{"compound": "In4Ga3P3As4", "space_group": "Cm", "system": "point defect Sn_In (next to 3 As and 1 P), 1 in every 12 substituted", "method": "DFT-PBEsol", "calculated HOMO-LUMO gap [eV]": 0.000}
{"compound": "ordered Sn0.25Ge0.625Si0.125", "space_group": "Pmm2", "system": "point defect As_Si, 1 in every 4 substituted", "method": "DFT-HSE06", "calculated HOMO-LUMO gap [eV]": 0.000}
{"compound": "InGa6As4Sb3", "space_group": "P1", "system": "neutral point defect V_As (site 1 of 4), 28-atom host supercell", "method": "DFT-HSE06", "calculated HOMO-LUMO gap [eV]": 0.000}
{"compound": "CsSnSb", "space_group": "P3m1", "system": "point defect Te_Sb, 1 in every 9 substituted", "method": "DFT-HSE06", "calculated HOMO-LUMO gap [eV]": 0.000}